Computed values

Calculations on AgMg₂GaSe₄ (space group Pmn2₁, #31) with G0W0 with the Wannier-Mott model (from r²SCAN) (remark: with the binding by the Wannier-Mott model) yield a theoretical optical gap by G0W0 and the Bethe-Salpeter equation of 2.97 eV and an energy of the lowest direct exciton by G0W0 and the Bethe-Salpeter equation of 2.97 eV. Calculations on the (1 0 1) facet of LuCuS₂ (space group Pnma, #62) with DFT (r2SCAN) yield a surface energy of 0.58 J/m2.